First-principles data

Task: estimate the revPBE result for the point defect Ge(Si) (site 1 of 4) in monoclinic NbZrTi2Si4 (space group Pm) (25% Ge substitution).
Answer: average DOS within approximately ±0.4 eV of the Fermi level 0.440 states/eV per atom

Task: estimate the r2SCAN meta-GGA result for Rh2Co2NiPtAl6 (space group Imm2).
Answer: net magnetic moment μ 0.21 μ_B/atom

Task: estimate the DFT (PBEsol) result for the (0001) facet of hcp Na (slab thickness = 12.4 Å).
Answer: height difference between the highest and lowest nuclei in the film 9.191 angstrom

Task: estimate the DFT (PBEsol) result for the neutral point defect Pb(Sn) in orthorhombic BaPbSn2O6 (space group Amm2) (30-site supercell).
Answer: mean radial displacement of the defect's first coordination shell (positive outward) 0.069 angstrom and displacement d_max of the most displaced host atom 0.295 angstrom

Q: What does DFT-LDA give for a 2D sheet of FeNiS2?
A: The calculated bandgap energy is 0.00 eV.

Q: What does DFT (PBEsol) give for NiO (space group R-3m)?
A: The largest local spin magnetic moment μ_spin is 1.264 μB.
Measurements on it find an ordered moment of 2 μB (rhombohedral, for Ni, neutron diffraction).

Q: What does optB86b-vdW give for the neutral point defect V(Se) in trigonal HfTiS3Se (space group P3m1) (24-site supercell) (remark: doubtful: the moment doesn't fit the electron count, so bands are partly filled on this k-mesh)?
A: The total spin moment m_s of the cell is 1.127 μB and the largest local spin magnetic moment μ_spin is 0.182 μB.

Task: estimate the MACE-MPA-0+D3(BJ) (machine-learned potential) result for HfTiO4 (space group I-4m2) (remark: doubtful: the cell and its end members may not have kept one structure).
Answer: energy of mixing ΔE_mix (reference states: TiO2 and HfO2, both in space group I41/amd) 15.08 meV per atom

Q: What does MACE-MPA-0+D3(BJ) (machine-learned potential) give for Zr2GeSi3O12 (space group P2)?
A: The highest Γ-point phonon frequency of the simulation cell is 1029 cm^-1.

Q: What does PET-OMat-S (machine-learned potential) give for the neutral point defect V(Si) (next to 1 Ge and 3 Si) in monoclinic Ge2Si3 (space group Cm) (in the silicon-rich limit, using a cell of 30 atoms)?
A: The defect formation enthalpy ΔH_f is 2.55 eV.

Q: What does SevenNet-0 (machine-learned potential) give for the neutral point defect Co(i) in tetragonal YCoGa5 (space group P4/mmm) (pure-element reservoirs, 28-atom supercell)?
A: The defect formation enthalpy ΔH_f is 0.19 eV.

Q: What does DFT-LDA give for the neutral point defect V(N) (site 1 of 2) in beta-Si3N4 (in the silicon-rich limit, using a cell of 28 atoms) (remark: doubtful: it includes the strain energy of another functional's geometry)?
A: The defect formation enthalpy ΔH_f is 3.56 eV.